Computed values

With r²SCAN, we obtain for the (100) surface of MgCd4Se2Te3 [I-4m2] (9.0 Å film) (remark: doubtful: it includes the strain energy of another functional's geometry) a specific surface energy of 0.3 J m-2.

Calculations on the In₄GaAs₅ (100) surface [Imm2, No. 44] (6.5 Å thick film) with CHGNet 0.3.0 (machine-learned potential) yield a specific surface energy of 0.2 J m-2.

Calculations on the V₂MnCo (110) surface [P4/mmm, No. 123] (4.0 Å thick film) with PBEsol yield a specific surface energy of 2.7 J m-2.

With PBE, we obtain for the (100) surface of Co2NiSi6 [I4/mmm] (7.5 Å film) (remark: doubtful: it includes the strain energy of another functional's geometry) a specific surface energy of 1.6 J m-2.

With PBEsol, we obtain for the SnGeSTe (112̄0) surface [R3m, No. 160] (8.3 Å thick film) a specific surface energy of 0.3 J m-2.

With PBE, we obtain for the (010) surface of SnGeSeTe [Cm] (6.3 Å film) (remark: doubtful: it includes the strain energy of another functional's geometry) a specific surface energy of 0.3 J m-2.

With PBEsol, we obtain for the In₂AlAs₃ (112̄0) surface [P3m1, No. 156] (4.2 Å thick film) a specific surface energy of 0.5 J m-2.

Calculations on the CaCl₂ (110) surface [Fm3̄m, No. 225] (7.0 Å thick film) with PBEsol yield a specific surface energy of 0.3 J m-2.

With PBEsol, we obtain for the TiNbGe₂Si₂ (100) surface [C2, No. 5] (8.5 Å thick film) a specific surface energy of 1.9 J m-2.

Calculations on the InGaTe₂ (112̄0) surface [R3̄m, No. 166] (4.3 Å thick film) with PBE yield a specific surface energy of 0.1 J m-2.

Calculations on the CsCl-type CoSi (110) surface (5.8 Å thick film) with PET-OMat-S (machine-learned potential) yield a specific surface energy of 0.8 J m-2.

With PBE, we obtain for the Mg₂AsI (112̄0) surface [R3m, No. 160] (8.8 Å thick film) a specific surface energy of 0.3 J m-2.